Compound & Space group & Method & Remark & Result \\
\hline
triclinic MgZn₄Te₂Se₃ & P1, no. 1 & HLE16 & - & m_e* 0.20 m₀ \\
tetragonal Li₃InAl₂Se₆ & I4̄, no. 82 & r2SCAN & - & lattice parameter a 5.910 angstrom; c lattice constant 33.27 angstrom; crystal density 3.792 g cm⁻³; average nearest-neighbor distance ⟨d_NN⟩ 2.452 angstrom \\
trigonal Cd₄Zn₂STe₅ & P3m1, no. 156 & AM05 & doubtful: the gap is so narrow that the bands may be inverted & m_e* 0.07 m₀ \\
PbFBr & P4/nmm & HSE06 & - & calculated minimum vertical band gap 3.601 eV \\
monoclinic VMoSb₄ & Cm, no. 8 & HSE06 & - & E_f -0.10 eV atom⁻¹ \\
Na2MgZnB2N4 & C222 & RPA@r²SCAN & doubtful: the cell and its end members may not have kept one structure & formation energy referenced to the I4̄m2 phases of NaMgBN₂ and NaZnBN₂ 4.183 meV per atom \\
hexagonal Cu₂AsTe & P6̄m2, no. 187 & MACE-MPA-0 (machine-learned potential) & - & E_f 0.03 eV atom⁻¹ \\
orthorhombic ZrAgPdAu & Pmmm, no. 47 & r2SCAN & - & atomic volume 18.0 Å³/atom \\